LiSb₃O₈ (space group P2₁/c, no. 14) by r2SCAN => mean longitudinal polar phonon 73 meV
ZrSnS₃ (space group Pnma, no. 62) by r2SCAN+rVV10 and r2SCAN => mean longitudinal polar phonon 30 meV